Computed values

Compound  Symmetry  Case  Functional  Electronic DOS in a window of about ±0.4 eV centered on the Fermi energy [states/eV per atom]
Mg2Pd3Sn3  P63/mcm  Pb atom occupying a Mg lattice site, 1 in 8  HSEsol  0.284